Task: estimate the HSE06 result for interstitial Ar in monoclinic As2Se3 [P21/c].
Answer: nearest-neighbour Ar–Se distance, charge state 0 3.01 Å and nearest-neighbour Ar–As distance, charge state -2 2.91 Å

Q: What does HSE06 give for an interstitial Ar atom in 3R-indium monoselenide (remark: this charge state isn't settled)?
A: The nearest-neighbour Ar–Se distance, charge state 0 is 2.95 Å.